DFT results

1. GeH2(GeH3)⁻(g) → GeH(GeH3)⁻(g) + H(g): ωB97M-V//ωB97X-D3(BJ) (remark: not checked against measurements) dissociation energy at 0 K 2.97 eV